Computed values

At the DFT (PBEsol) level, Mo₃Ti (No. 11) shows a density of electronic states g(E) within roughly 0.2 eV on either side of the Fermi level of 0.639 states/eV per atom.